First-principles data

compound  symmetry  system  theory  remark  result
Al₃AsP₂  No. 1  substitutional selenium on the arsenic site (site 1 of 2), 1 of 4 replaced  RPBE  doubtful: it includes the strain energy of another functional's geometry  energy of substitution 0.41 eV
Hf₄S₃Se₅  No. 8  -  PBE+D3(BJ)  -  a-axis lattice constant 13.59 Å; cell length b 3.673 Å; c 12.70 Å; mass density 7.143 g/cc; average nearest-neighbor distance 2.580 Å; lattice angle β of the conventional cell 117.9 °
AlSb  F-43m  neutral Al interstitial, 32-atom cell, Sb-rich  PET-OMat-S (machine-learned potential)  -  E_f 2.25 eV
C54 titanium disilicide(0 1 0) surface  -  6.2-Å-thick slab  DFT (LDA)  -  specific surface energy 2.25 J m-2
TaWS4  P-6m2  -  DFT-PBE  doubtful  electronic density of states near the Fermi level (within about 0.4 eV) 0.329 states/eV per atom
FeRuScTa  No. 99  -  DFT-PBEsol  -  total magnetic moment per atom 0.02 μ_B/atom
Hf2Nb2C2PN  I4/mmm  -  DFT-PBEsol  -  electronic density of states near the Fermi level (within about 0.4 eV) 0.403 states/eV per atom; Hill shear modulus 148.4 GPa; VRH Young's modulus 370.2 GPa; highest zone-center phonon frequency of the computed cell 649.1 cm-1; Hill-averaged Poisson ratio 0.247; isotropic aggregate V_P 6.649 km/s
CdLiPtSn  No. 216  -  r2SCAN+rVV10  -  electronic density of states near the Fermi level (within about 0.2 eV) 0.257 states/eV per atom; mean Fermi speed 10.21 10⁵ m/s
C₂Na₂Pd(11-20) surface  No. 164  4.5-Å-thick slab  HSE06@PBE  -  electron affinity (EA) 1.85 eV
Ba2TiTaO6  P4/mmm  -  SevenNet-0 (machine-learned potential)  -  V/N 13.7 Å^3/atom
As₃Ga₂In(11-20) surface  No. 156  8.2-Å-thick slab  optB88-vdW  doubtful: it includes the strain energy of another functional's geometry  specific surface energy 0.62 J m-2
SnGe  R-3m  -  DFT-PBEsol  -  a-axis lattice constant 4.324 Å; c 21.18 Å